[r²SCAN on HSE06 geometries] w-AlN, nearest-neighbor Ca_Al–B_Al pair, charge +1, spin 1, about C1 symmetry, nucleus: N with 3 Al at 1.88 to 1.95 Å and 1 Ca at 2.92 Å, with the most spin: e²Qq/h (¹⁴N) = 5.22 MHz, Voronoi atomic spin population ρ = 0.793 electrons